DFT results

According to GGA-PBEsol, a neutral Cu vacancy in CuFe2Ge2 (Pmma) (30-atom cell) (remark: doubtful) has a density of states within about 0.4 eV of the Fermi level of 0.756 states/eV per atom, a spin polarisation near the Fermi level of -11.61 %, a net spin moment of the cell of 3.018 μB and a largest spin moment on one atom of 1.168 μB.

According to GGA-PBEsol, the (11-20) surface plane of hR6-CaSi2 (5.8-Å-thick slab) has a density of states within about 0.2 eV of the Fermi level of 0.458 states/eV per atom.

At the r2SCAN+rVV10 level, Ir-site Mn (site 1 of 2) in TaIr (Pmma) (1 of 12 replaced) shows a density of states within about 0.4 eV of the Fermi level of 0.764 states/eV per atom.

At the HSE level, CsRb3TeSSe4 (Cm) shows an energy of mixing from Rb4TeSSe4 and Cs4TeSSe4 in the Cm structure of -0.885 meV/atom.

According to PET-MAD-S 1.6 (machine-learned potential), Mg3La3Cu3As2P4 (Cm) has a bulk modulus of 70 GPa.

According to PBEsol+DMFT, the (0001) surface plane of Fe5Co2 (R-3m) (11.3-Å-thick slab) has a largest lasting moment of a d shell in the paramagnet of 2.613 μB and a largest instantaneous moment of a d shell of 2.808 μB.

According to mBEEF, the (010) surface plane of MgZn4Se4Te (Cm) (8.2-Å-thick slab) has an electron affinity of 3.6 eV.

At the GGA-PBEsol level, β-MgMoO4 (C2/m) shows a median energy of the optical transitions of 7.275 eV.

At the r²SCAN level, the (110) surface plane of SrCd2 (Imma) (8.5-Å-thick slab) shows a density of states within about 0.2 eV of the Fermi level of 0.678 states/eV per atom.

At the MS-PBEl level, Cd substituting for Cu (site 1 of 4) in Pt4PdCu7 (P-3m1) (3.57% Cd) shows a density of states within about 0.4 eV of the Fermi level of 0.416 states/eV per atom.

According to GGA-PBEsol, a neutral vacant Co site (next to 8 Co) in Fe3Co5 (R-3m) (32 atoms per supercell) has a density of states within about 0.4 eV of the Fermi level of 0.871 states/eV per atom, a spin polarisation near the Fermi level of -59.00 %, a net spin moment of the cell of 64.24 μB and a largest spin moment on one atom of 2.751 μB.

According to B1WC, P-site Sn (site 1 of 2) in Cu3P2O8 (R3) (1 of 4 replaced) (remark: not the ground state) has a calculated widest gap near the Fermi level of 1.123 eV, a calculated gap between filled and empty levels of 0.909 eV, a net spin moment of the cell of 3 μB and a largest spin moment on one atom of 0.689 μB.

At the r²SCAN level, a neutral vacant Sn site (next to 2 Ge, 1 Si and 1 Sn) in ordered Sn0.375Si0.125Ge0.5 (Amm2) (32 atoms per supercell) (remark: doubtful: a label or description may not fit the structure that was computed) shows a density of states within about 0.4 eV of the Fermi level of 0.205 states/eV per atom.

According to GGA-PBEsol, a (010) film of TiCoAl4 (about 10 Å thick (on the ordered crystal's own axes), with Si for the outermost Al) has a density of states within about 0.2 eV of the Fermi level of 0.632 states/eV per atom.

According to OFR2, Mg-site P in güggenite (MgCu2O3) (P doping level: 25%) has a density of states within about 0.4 eV of the Fermi level of 0.491 states/eV per atom.

At the GGA-PBEsol level, the (100) surface of Ga3AlBAs5 (Imm2) (7.7 Å film) shows an ionization energy of 4.8 eV.